Computed values

Compound & Case & Theory & Remark & Result \\
\hline
OH-terminated amorphous HfO2 (6.7 OH nm⁻²) & reaction O-H* + HfCl4 → O-HfCl3* + HCl at a full inhibitor layer of benzoic acid (bound by PhCOOH + OH* → C7H5O2* + H2O; 5.0 per nm²), less one molecule per cell,, 1.19 nm² cell & r2SCAN+rVV10 & a surface atom is drawn up, over an unknown barrier; an unconfirmed saddle; one patch of a glass that a learned potential made; the inhibitors move aside, over an unknown barrier & r‡(H–Cl) for the reacting atoms 1.31 Å; r‡(Hf–O) for the reacting atoms 1.93 Å; r‡(O–H) for the reacting atoms 2.10 Å; r‡(Hf–Cl) for the reacting atoms 3.81 Å \\
amorphous Al2O3 with 7.2 OH per nm² & reaction O-H* + MoO2Cl2 → O-MoO2Cl* + HCl at a full inhibitor layer of pinacolborane (bound by HBpin + H* → BC6H12O2* + H2; 2.7 per nm²), less one molecule per cell,, 1.11 nm² cell & r2SCAN+rVV10 & one patch of a glass that a learned potential made; the slab has a lower form & r‡(H–Cl) for the reacting atoms 1.49 Å; r‡(Mo–O) for the reacting atoms 1.92 Å; r‡(O–H) for the reacting atoms 1.31 Å; r‡(Mo–Cl) for the reacting atoms 2.84 Å \\
amorphous SiO2 with 4.1 OH per nm² & reaction O-H* + MoO2Cl2 → O-MoO2Cl* + HCl at a full inhibitor layer of phenylphosphonic acid (bound by PhPO3H2 + OH* → PC6H6O3* + H2O; 3.4 per nm²), less one molecule per cell,, 1.45 nm² cell & r2SCAN+rVV10 & one patch of a glass that a learned potential made; the slab has a lower form & r‡(H–Cl) for the reacting atoms 1.31 Å; r‡(Mo–O) for the reacting atoms 2.04 Å; r‡(O–H) for the reacting atoms 1.82 Å; r‡(Mo–Cl) for the reacting atoms 2.87 Å \\
bare (111) face of copper & reaction [C3H2N2]H* + HfCl4 → [C3H2N2]HfCl3* + HCl at a full inhibitor layer of imidazole (bound by imidazole → C3H3N2* + ½ H2; 6.1 per nm²), less one molecule per cell,, 1.48 nm² cell & r2SCAN+rVV10 & - & r‡(H–Cl) for the reacting atoms 1.38 Å; r‡(Hf–N) for the reacting atoms 2.23 Å; r‡(N–H) for the reacting atoms 1.71 Å; r‡(Hf–Cl) for the reacting atoms 2.64 Å \\